- amorphous InGaO_x (In/Ga = 3/1), In atom (bonded to 5 O; to 6 O without the defect; 3.50 Å from the defect) at interstitial H (charge -1; as H on metal; nearest metals In at 1.8 Å, In at 2.0 Å, Ga at 2.4 Å, In at 2.9 Å and In at 3.5 Å): r2SCAN (remark: such values missed their lab check, which had only other elements; a learned potential made the glass; usually not the lowest form at this charge; includes a lasting rearrangement of the glass) ¹¹⁵In NMR quadrupolar coupling parameter C_Q -181 MHz, electric field gradient asymmetry parameter 0.03
- amorphous In-Ga-Zn oxide (In:Ga:Zn = 3:1:2), In atom (with a share of the trapped electrons; neighbours O at 2.15, 2.22 and 2.49 Å; nearest metal Zn at 2.96 Å; 3.93 Å from the defect) at interstitial H (charge -1; as a hydroxyl; nearest metals Zn at 2.4 Å, Zn at 2.4 Å, Zn at 2.6 Å, In at 2.6 Å and In at 2.7 Å): HSE06 on r2SCAN geometries (remark: such values missed their lab check, which had only other elements; a learned potential made the glass; it may ionize in a larger cell; metals trap two of the electrons, and in HSE06 such forms are almost never as stable as charge +1) ¹¹⁵In NMR quadrupolar coupling parameter C_Q -395 MHz, electric field gradient asymmetry parameter 0.61
- In-Ga-Zn oxide (amorphous, 2:2:1 metal atomic ratio), In atom (bonded to 5 O; 3.14 Å from the defect) at interstitial H (charge -1; as H on metal; nearest metals In at 1.8 Å, In at 2.0 Å, Ga at 2.8 Å, In at 3.1 Å and Zn at 3.2 Å): HSE06 on r2SCAN geometries (remark: such values missed their lab check, which had only other elements; a learned potential made the glass; usually not the lowest form at this charge) ¹¹⁵In NMR quadrupolar coupling parameter C_Q 334 MHz
- In-Ga-Zn oxide (amorphous, 5:1:3 metal atomic ratio), In atom (bonded to 6 O; 3.19 Å from the defect) at an O vacancy holding one H (charge +1; as H on metal; the missing O was bonded to 2 In and 1 Zn; nearest metals In at 2.1 Å, In at 2.1 Å, Zn at 2.2 Å, In at 3.2 Å and Zn at 3.2 Å): HSE06 on r2SCAN geometries (remark: such values missed their lab check, which had only other elements; a learned potential made the glass; the sign means little, as η is near 1) ¹¹⁵In NMR quadrupolar coupling parameter C_Q -80 MHz
- glassy In<sub>2</sub>O<sub>3</sub>, In atom (bonded to 4 O at 2.05 to 2.12 Å), sample 1, generated by quenching, no defect introduced: r2SCAN with semicore states (remark: such values missed their lab check, which had only other elements; a learned potential made the glass) ¹¹⁵In NMR quadrupolar coupling parameter C_Q 207 MHz
- In-Ga-Zn oxide (amorphous, 10:1:1 metal atomic ratio), In atom (neighbours O at 2.13, 2.16, 2.23, 2.23 and 2.51 Å; H at 1.85 Å; nearest metal In at 3.27 Å; 1.85 Å from the defect) at an O vacancy holding one H (charge -1; as H on metal; the missing O was bonded to 3 In; nearest metals In at 2.1 Å, In at 2.1 Å, In at 3.1 Å, In at 3.6 Å and Ga at 3.7 Å): HSE06 on r2SCAN geometries (remark: such values missed their lab check, which had only other elements; a learned potential made the glass; it may ionize in a larger cell; metals trap two of the electrons, and in HSE06 such forms are almost never as stable as charge +1; includes a lasting rearrangement of the glass) ¹¹⁵In NMR quadrupolar coupling parameter C_Q -289 MHz, electric field gradient asymmetry parameter 0.78
- amorphous InGaO_x (In/Ga = 1/1), In atom (bonded to 5 O at 2.06 to 2.37 Å), sample 4, generated by quenching, no defect introduced: HSE06 on r2SCAN geometries (remark: such values missed their lab check, which had only other elements; a learned potential made the glass) ¹¹⁵In NMR quadrupolar coupling parameter C_Q 214 MHz
- a-InGaZnO<sub>4</sub> (cooling rate 3 K/ps), In atom (bonded to 5 O at 2.06 to 2.26 Å) (the lower in coupling of 2 such), sample 1, generated by quenching, no defect introduced: LAK on r2SCAN geometries (remark: such values missed their lab check, which had only other elements; a learned potential made the glass) ¹¹⁵In NMR quadrupolar coupling parameter C_Q 46 MHz
- In-Ga-Zn oxide (amorphous, 2:1:1 metal atomic ratio), In atom (neighbours O at 2.03, 2.04 and 2.09 Å; H at 1.75 Å; nearest metal Zn at 3.21 Å; 1.75 Å from the defect) at interstitial H (charge -1; as H on metal; nearest metals In at 1.7 Å, In at 2.1 Å, Zn at 2.5 Å, In at 3.2 Å and In at 3.4 Å): HSE06 on r2SCAN geometries (remark: such values missed their lab check, which had only other elements; a learned potential made the glass; usually not the lowest form at this charge; includes a lasting rearrangement of the glass) ¹¹⁵In NMR quadrupolar coupling parameter C_Q 207 MHz, electric field gradient asymmetry parameter 0.48
- In-Ga-Zn oxide (amorphous, 4:2:3 metal atomic ratio), In atom (bonded to 5 O; 3.98 Å from the defect) at interstitial H (charge +1; as a hydroxyl; nearest metals Ga at 2.3 Å, Zn at 2.4 Å, Ga at 2.8 Å, In at 3.1 Å and Zn at 3.2 Å): LAK on r2SCAN geometries (remark: such values missed their lab check, which had only other elements; a learned potential made the glass) ¹¹⁵In NMR quadrupolar coupling parameter C_Q 158 MHz
- In-Ga-Zn oxide (amorphous, 5:1:6 metal atomic ratio), In atom (bonded to 5 O; 3.52 Å from the defect) at an O vacancy holding one H (charge -1; as H on metal; the missing O was bonded to 1 In, 1 Ga and 1 Zn; nearest metals Ga at 1.6 Å, In at 2.2 Å, Zn at 2.9 Å, In at 3.3 Å and In at 3.5 Å): r2SCAN (remark: such values missed their lab check, which had only other elements; a learned potential made the glass; it may ionize in a larger cell; metals trap two of the electrons, and in HSE06 such forms are almost never as stable as charge +1) ¹¹⁵In NMR quadrupolar coupling parameter C_Q -217 MHz, electric field gradient asymmetry parameter 0.86
- amorphous In-Ga-Zn oxide (In:Ga:Zn = 3:1:1), In atom (bonded to 6 O; 3.94 Å from the defect) at interstitial H (charge +1; as a hydroxyl; nearest metals Zn at 2.4 Å, Zn at 2.4 Å, In at 2.6 Å, Zn at 2.8 Å and Zn at 2.9 Å): LAK on r2SCAN geometries (remark: such values missed their lab check, which had only other elements; a learned potential made the glass) ¹¹⁵In NMR quadrupolar coupling parameter C_Q 179 MHz
- amorphous InZnO_x (In/Zn = 5/1), In atom (bonded to 6 O; 3.91 Å from the defect) at interstitial H (charge -1; as a hydroxyl; nearest metals In at 2.6 Å, In at 2.7 Å, In at 2.8 Å, In at 2.9 Å and In at 2.9 Å): r2SCAN (remark: such values missed their lab check, which had only other elements; a learned potential made the glass; it may ionize in a larger cell; metals trap two of the electrons, and in HSE06 such forms are almost never as stable as charge +1; includes a lasting rearrangement of the glass) ¹¹⁵In NMR quadrupolar coupling parameter C_Q 334 MHz, electric field gradient asymmetry parameter 0.42
- In-Ga-Zn oxide (amorphous, 1:1:2 metal atomic ratio), In atom (bonded to 5 O; 3.28 Å from the defect) at interstitial H (charge -1; as H on metal; nearest metals Zn at 1.7 Å, Ga at 1.7 Å, Zn at 2.9 Å, Zn at 3.0 Å and In at 3.3 Å): HSE06 on r2SCAN geometries (remark: such values missed their lab check, which had only other elements; a learned potential made the glass; usually not the lowest form at this charge; includes a lasting rearrangement of the glass) ¹¹⁵In NMR quadrupolar coupling parameter C_Q -99 MHz
- In-Ga-Zn oxide (amorphous, 2:1:2 metal atomic ratio), In atom (bonded to 5 O; 3.22 Å from the defect) at an O vacancy holding one H (charge +1; as H on metal; the missing O was bonded to 3 In and 1 Zn; nearest metals Zn at 1.8 Å, In at 2.2 Å, In at 2.4 Å, In at 2.6 Å and In at 3.2 Å): r2SCAN (remark: such values missed their lab check, which had only other elements; a learned potential made the glass; the sign means little, as η is near 1) ¹¹⁵In NMR quadrupolar coupling parameter C_Q -187 MHz, electric field gradient asymmetry parameter 0.99
- In-Ga-Zn oxide (amorphous, 4:1:1 metal atomic ratio), In atom (bonded to 6 O; 3.70 Å from the defect) at an O vacancy holding one H (charge -1; as H on metal; the missing O was bonded to 1 In and 2 Ga; nearest metals Zn at 1.7 Å, In at 1.8 Å, In at 2.3 Å, In at 2.4 Å and Ga at 3.5 Å): r2SCAN (remark: such values missed their lab check, which had only other elements; a learned potential made the glass; metals trap two of the electrons, and in HSE06 such forms are almost never as stable as charge +1) ¹¹⁵In NMR quadrupolar coupling parameter C_Q -160 MHz, electric field gradient asymmetry parameter 0.45
- amorphous InZnO_x (In/Zn = 2/1), In atom (bonded to 6 O; 3.84 Å from the defect) at interstitial H (charge -1; as a hydroxyl; nearest metals In at 2.3 Å, Zn at 2.3 Å, In at 2.4 Å, In at 2.5 Å and In at 2.9 Å): LAK on r2SCAN geometries (remark: such values missed their lab check, which had only other elements; a learned potential made the glass; it may ionize in a larger cell; metals trap two of the electrons, and in HSE06 such forms are almost never as stable as charge +1; includes a lasting rearrangement of the glass) ¹¹⁵In NMR quadrupolar coupling parameter C_Q 253 MHz
- amorphous InGaO_x (In/Ga = 1/2), In atom (bonded to 5 O; to 6 O without the defect; 2.59 Å from the defect) at interstitial H (charge -1; as a hydroxyl; nearest metals In at 2.6 Å, In at 2.8 Å, Ga at 2.9 Å, Ga at 3.0 Å and Ga at 3.4 Å): LAK on r2SCAN geometries (remark: such values missed their lab check, which had only other elements; a learned potential made the glass; metals trap two of the electrons, and in HSE06 such forms are almost never as stable as charge +1) ¹¹⁵In NMR quadrupolar coupling parameter C_Q 180 MHz
- amorphous InZnO_x (In/Zn = 1/3), In atom (bonded to 6 O; to 5 O without the defect; 3.31 Å from the defect) at an O vacancy holding one H (charge -1; as H on metal; the missing O was bonded to 4 Zn; nearest metals Zn at 1.3 Å, Zn at 1.7 Å, Zn at 1.7 Å, Zn at 2.8 Å and In at 3.3 Å): r2SCAN (remark: such values missed their lab check, which had only other elements; a learned potential made the glass; it may ionize in a larger cell; metals trap two of the electrons, and in HSE06 such forms are almost never as stable as charge +1; includes a lasting rearrangement of the glass) ¹¹⁵In NMR quadrupolar coupling parameter C_Q 138 MHz, electric field gradient asymmetry parameter 0.40
- In-Ga-Zn oxide (amorphous, 1:3:2 metal atomic ratio), In atom (bonded to 5 O at 2.08 to 2.30 Å), sample 7, generated by quenching, no defect introduced: r2SCAN (remark: such values missed their lab check, which had only other elements; a learned potential made the glass) ¹¹⁵In NMR quadrupolar coupling parameter C_Q 172 MHz, electric field gradient asymmetry parameter 0.72